Compound	Symmetry	System	Theory	Remark	Result
RbScGeBr6	No. 149	-	PBEsol	doubtful	directionally averaged hole effective mass (harmonic mean) 5.469 m₀
CsSrSb	No. 129	-	r²SCAN	-	directionally averaged hole effective mass (harmonic mean) 1.097 m₀; G_H 7.36 GPa; Hill-averaged Young's modulus 19.16 GPa; second-order elastic constant C11 31.67 GPa; second-order elastic constant C12 4.80 GPa; second-order elastic constant C13 11.52 GPa
CsRbInBiI6	No. 216	-	r2SCAN-L	-	directionally averaged hole effective mass (harmonic mean) 0.063 m₀
Al6PAs5	No. 8	-	LDA	-	directionally averaged hole effective mass (harmonic mean) 0.246 m₀
Y2TaNbN4O2	Pm	-	WC	-	directionally averaged hole effective mass (harmonic mean) 0.912 m₀
Sr8S2TeSe5	No. 71	-	r²SCAN	-	directionally averaged hole effective mass (harmonic mean) 0.489 m₀; formation energy referenced to the Cmmm phases of Sr4SSe3 and Sr4STe3 5.873 meV atom⁻¹
CaMgSbI	No. 166	-	LDA	-	directionally averaged hole effective mass (harmonic mean) 0.404 m₀
GeO	No. 44	2D form, 2L	rVV10	doubtful	directionally averaged hole effective mass (harmonic mean) 2.498 m₀
BaCa4Te5	No. 12	-	r²SCAN	-	directionally averaged hole effective mass (harmonic mean) 0.369 m₀
SrSn5Te6	No. 12	-	PBEsol	-	directionally averaged hole effective mass (harmonic mean) 0.096 m₀; G_H 25.31 GPa; Hill-averaged Young's modulus 63.75 GPa; Voigt-Reuss-Hill Poisson ratio ν_VRH 0.259; polycrystalline longitudinal elastic wave velocity v_l 3.539 km/s
RbMgAuTe2	No. 67	-	BLYP+D3(BJ)	doubtful	directionally averaged hole effective mass (harmonic mean) 0.664 m₀
Pb3TeO4I2	No. 38	-	r2SCAN+rVV10	doubtful	directionally averaged hole effective mass (harmonic mean) 1.151 m₀
BeZnTe2	Cm	-	PBEsol	-	directionally averaged hole effective mass (harmonic mean) 0.255 m₀; G_H 30.26 GPa; Hill-averaged Young's modulus 76.70 GPa; Voigt-Reuss-Hill Poisson ratio ν_VRH 0.267; polycrystalline longitudinal elastic wave velocity v_l 4.172 km/s; shear sound speed (polycrystalline) 2.352 km/s
GaVO4	No. 63	-	r²SCAN	-	directionally averaged hole effective mass (harmonic mean) 1.792 m₀
CsRbK2Pt2Te4	C2	-	PBEsol	doubtful	directionally averaged hole effective mass (harmonic mean) 0.900 m₀
NaSc2NbN4	No. 42	-	r²SCAN	doubtful	directionally averaged hole effective mass (harmonic mean) 1.742 m₀
Cd6Te4SSe	No. 8	-	r²SCAN	-	directionally averaged hole effective mass (harmonic mean) 0.262 m₀; formation energy referenced to the Cm phases of Cd6S5Se and Cd6Te5Se 11.60 meV atom⁻¹
Hf2SnS6	P-31m	sheet, 2 layers	optB88-vdW	-	directionally averaged hole effective mass (harmonic mean) 0.304 m₀
CaAlAsO	No. 186	-	PBEsol	-	directionally averaged hole effective mass (harmonic mean) 0.324 m₀
Sc2In2Al3N7	No. 8	-	r²SCAN	doubtful	directionally averaged hole effective mass (harmonic mean) 1.102 m₀
YbLu3O4Cl4	No. 6	-	r2SCAN+D3(BJ)	-	directionally averaged hole effective mass (harmonic mean) 1.880 m₀; formation energy referenced to the R-3m phases of YbOCl and LuOCl -0.129 meV atom⁻¹
Cd3SnAt8	No. 6	-	r2SCAN+rVV10	-	directionally averaged hole effective mass (harmonic mean) 0.950 m₀; G_H 8.25 GPa; Hill-averaged Young's modulus 21.42 GPa; formation energy referenced to the R-3m phases of CdAt2 and SnAt2 6.236 meV atom⁻¹; Voigt-Reuss-Hill Poisson ratio ν_VRH 0.298
Na2LiAu3C6	R32	-	PBEsol	doubtful	directionally averaged hole effective mass (harmonic mean) 0.862 m₀
Ca2ZnNAs	No. 11	-	r²SCAN	-	directionally averaged hole effective mass (harmonic mean) 0.246 m₀
CsKSiH6	No. 216	-	MS-B86bl	-	directionally averaged hole effective mass (harmonic mean) 1.839 m₀
PdSe6I2	No. 2	2D form, 4L	rVV10	-	directionally averaged hole effective mass (harmonic mean) 1.390 m₀
Bi2SSeI2	No. 6	2D form, 3L	r2SCAN+D3(BJ)	-	directionally averaged hole effective mass (harmonic mean) 1.273 m₀
InGaSe3	P21/m	-	rVV10	doubtful: the gap is so narrow that the bands may be inverted	directionally averaged hole effective mass (harmonic mean) 0.570 m₀
CsHg2GaSe4	No. 23	-	r²SCAN	-	directionally averaged hole effective mass (harmonic mean) 1.522 m₀
Cd4HgSeTe4	I-4	-	PBEsol	doubtful: the gap is so narrow that the bands may be inverted	directionally averaged hole effective mass (harmonic mean) 0.081 m₀
Ga6P5As	No. 157	-	r²SCAN	-	directionally averaged hole effective mass (harmonic mean) 0.262 m₀
BaBi2O6	No. 162	-	mBEEF	doubtful	directionally averaged hole effective mass (harmonic mean) 4.943 m₀